First-principles data

Within r2SCAN+rVV10, Y2Sb2O (C2/m) is found to have a Re(ε) at 633 nm of 8.5 and an imaginary part of the relative permittivity at 633 nm of 9.6. CaIn4SnSe8 (R3m) was studied in r2SCAN+rVV10, where its Re(ε) at 633 nm equals 8.9 and its imaginary part of the relative permittivity at 633 nm equals 2.6. CuGa3 (Immm) was studied in r2SCAN meta-GGA, where its Re(ε) at 633 nm equals -19 and its imaginary part of the relative permittivity at 633 nm equals 38. Pd4PtAu (P4/mmm) was studied in r2SCAN meta-GGA, where its Re(ε) at 633 nm equals -16 and its imaginary part of the relative permittivity at 633 nm equals 19. CeFe2P2 (I4/mmm) was studied in r2SCAN meta-GGA, where its Re(ε) at 633 nm equals -0.39 and its imaginary part of the relative permittivity at 633 nm equals 20. CaPdGa2Al (Imm2) was studied in r2SCAN meta-GGA, where its Re(ε) at 633 nm equals -10 and its imaginary part of the relative permittivity at 633 nm equals 21. Sc4RhCu2Al (R-3m) was studied in r2SCAN meta-GGA, where its Re(ε) at 633 nm equals -1.6 and its imaginary part of the relative permittivity at 633 nm equals 13. Ti2MoNi (Fm-3m) was studied in r2SCAN meta-GGA, where its Re(ε) at 633 nm equals -0.30 and its imaginary part of the relative permittivity at 633 nm equals 25. Within r2SCAN meta-GGA, ZrPtSb (Pnma) is found to have a Re(ε) at 633 nm of 5.0 and an imaginary part of the relative permittivity at 633 nm of 21. Sc4SnSbTe2 (P2/m) was studied in r2SCAN+rVV10, where its Re(ε) at 633 nm equals 5.1 and its imaginary part of the relative permittivity at 633 nm equals 12. Within r2SCAN meta-GGA, Ra2Yb(BO3)2 (C2/m) is found to have a Re(ε) at 633 nm of 3.4 and an imaginary part of the relative permittivity at 633 nm of 1.3. Within r2SCAN meta-GGA, full-Heusler Pd2MnSb is found to have a Re(ε) at 633 nm of 2.2 and an imaginary part of the relative permittivity at 633 nm of 13. Within r2SCAN meta-GGA, Sc3TiRh4 (P4/mmm) is found to have a Re(ε) at 633 nm of -2.3 and an imaginary part of the relative permittivity at 633 nm of 12. Dy3Zn11 (Immm) was studied in r2SCAN meta-GGA, where its Re(ε) at 633 nm equals -9.3 and its imaginary part of the relative permittivity at 633 nm equals 21. Within r2SCAN meta-GGA, LaCu4 (I-4m2) is found to have a Re(ε) at 633 nm of -9.5 and an imaginary part of the relative permittivity at 633 nm of 13. Within r2SCAN meta-GGA, LaFe2Al3 (P6/mmm) is found to have a Re(ε) at 633 nm of 0.86 and an imaginary part of the relative permittivity at 633 nm of 21.